- V_S–Cl complex near the a-Al₂O₃/1L-MoS₂ interface, interface 1, 1.5 Å deep in the monolayer MoS₂: HSE06+D3(BJ) (remark: one site in one model; a broken-symmetry spin state) total spin magnetisation in charge state -2 1 μ_B, d_min of the Cl atom (bond to Mo, q = -2) 2.520 Å, IAO charge of the Cl atom, charge state -2 -0.42 e, Hirshfeld spin on the main spin-bearing atom, Mo, q = -2 0.79 μ_B
- gas-phase dissociative electron attachment e⁻ + Y(iPr-fmd)3 → Y(iPr-fmd)2⁻ + iPr-fmd, iPr-fmd: N,N'-diisopropylformamidinato: ωB97M-V//ωB97X-D3(BJ) (remark: not checked against measurements; a ground state's spin is unsure) thermodynamic threshold energy at 0 K 5.51 eV
- amorphous multicomponent oxide with In, Ga and Zn cations in a mole ratio of 3:1:1, In atom (bonded to 6 O; to 5 O without the defect; 3.64 Å from the defect) at interstitial H (charge -1; as H on metal; nearest metals In at 1.8 Å, In at 2.2 Å, In at 2.8 Å, Ga at 3.6 Å and In at 3.6 Å): LAK on r2SCAN geometries (remark: such values missed their lab check, which had only other elements; a learned potential made the glass; the structure isn't a minimum in HSE06; usually not the lowest form at this charge; includes a lasting rearrangement of the glass) QCC C_Q for In-115 -246 MHz
- AlN, Mg incorporated on the Al sublattice complexed with Y incorporated on the Al sublattice, charge +1, spin 1, about C1 symmetry, nucleus: Al with 4 N at 1.85 to 1.91 Å, 1.91 Å from the atom with the most spin: PBEsol on HSE06 geometries (remark: the isotropic part lacks core polarization) ²⁷Al isotropic hyperfine coupling constant -9.20 MHz, b(²⁷Al) = (A∥ − A_iso)/2 0.71 MHz
- the aqueous cleavage of the Si-C bond of SiF3-CH2SiH3 (a cluster model of SiC or SiCO) by water (helped by NH3), 3 further explicit waters, etchant at 1 mol/L, associative path: B3LYP-D4/C-PCM (remark: this method missed its lab check) increase in Gibbs energy at 25 °C across the pair of points setting the barrier in ωB97M-V 150.9 kJ/mol
- substrate-free Hf₀.₅Zr₀.₅O₂ film 8 cation layers thick, cut parallel to the (101) plane of the non-polar Pbcn crystal, Miller indices referred to a 4.9 × 5.7 × 5.2 Å cell, alternating Hf and Zr planes, clean surface: one-shot HSE06 on r2SCAN+rVV10 orbitals and geometries (remark: not checked against measurements; it may have no barrier to the lower form; only metastable; the k-mesh can miss a band edge) E_vac − E_CBM(bulk) at the face with the lower vacuum level 1.63 eV
- H_i defect in amorphous In-Sn-Zn oxide, cation ratio In:Sn:Zn = 1:1:1, 150-atom model no. 3: HSE06 (remark: a learned potential made the glass; the activation energy is too high, to judge by measurements on In-Ga-Zn oxides) Em (long-range, from the deepest site), q = +1 1.09 eV
- isolated slab with 6 metal-atom layers built from bulk P21/c HfO₂ in the (111) orientation, clean film with 2 Y on the Hf sublattice and 1 O vacancy per cell (A = 49 Å²), Y in the cation layer nearest the vacuum: r2SCAN+rVV10 (remark: not checked against measurements) dopant solution energy (bixbyite Y₂O₃ consumed, monoclinic HfO₂ formed) -0.326 eV per Y, vacuum-level step change ΔΔE_vac (doped minus undoped, dopant side minus opposite side) -0.31 eV
- Pb2ZrTiO6 (R3m), Rh on Ti's site: r2SCAN with HSE06 band edges (remark: a further charge may be stable) upper limit of the stable charge-state range 2 e
- HCO adsorbed on a (111) rhodium surface already carrying 1.3 acetylacetonate groups per square nanometer, 1.57 nm² cell, acac: acetylacetonate: rev-vdW-DF2 (remark: this method missed its lab check on clean surfaces; an adsorbed state may be short-lived; the clean surface's cell may differ in width) change in adsorbate binding energy from the clean surface (positive = weakened, negative = strengthened) -0.03 eV
- TiAl₃ (I4/mmm), D0₂₂ phase: r²SCAN aluminum (Al) Bader charge on the site next to 8 Al and 4 Ti -0.30 e
- Q³ α-cristobalite SiO₂(101) surface (4.9 SiOH nm⁻²), band of the Si-O stretch of OH bonded to Si and Zn (one mode per cell) at the reacting site before the step Zn-O-H* + HfCl4 → Zn-O-HfCl3* + HCl (earlier: ZnMe2 binds at O-H and loses Me as CH4, then H2O replaces the grafted group's Me with OH, releasing CH4), computational cell 1.6 nm² in area: PBEsol average interatomic distance in the bonds that stretch 1.670 Å
- BH₃* → BH₂* + H* on Ru(0001) already carrying 11.8 × 10¹⁴ O adatoms/cm², slab area 1.02 × 10⁻¹⁴ cm² per cell: harmonic transition-state theory on RPBE//rev-vdW-DF2 log₁₀ of the forward rate constant kf (s⁻¹) at 200 °C 11.9, log₁₀ of the forward rate constant kf (s⁻¹) at 300 °C 12.1, log₁₀ of the forward rate constant kf (s⁻¹) at 400 °C 12.3, log10 of the reverse rate constant in s⁻¹ at 300 °C, per site at unit coverages 11.5
- carbon diffusion along the Σ5 (210)[001] symmetric tilt grain boundary in fcc gold: r²SCAN (remark: this method missed its lab check) activation energy for migration of interstitial C along [001] 0.37 eV, activation energy for migration of interstitial C along [12̄0] 0.42 eV
- the gas-phase dissociative electron attachment e⁻ + SnCl2(NHMe2) → SnCl(NHMe2) + Cl⁻: CCSD(T)//ωB97X-D3(BJ) (remark: not checked against measurements) thermodynamic threshold energy at 0 K 0.65 eV
- 4H-SiC(0001̄) with one H on each top C atom, etch step (*Si)3CH + Br(g) → (*Si)3C• + HBr(g) (Br• taking H), periodic surface cell, 0.98 nm² in area: rev-vdW-DF2//r2SCAN+rVV10 (remark: r2SCAN+rVV10 missed its lab check on barriers; no saddle was found; on the hexagonally stacked one of this polytype's two terraces; semilocal DFT tends to lower or remove radicals' barriers; the gas has taken charge in one state, which semilocal DFT tends to put too low) activation energy from the adsorbed state 1.48 eV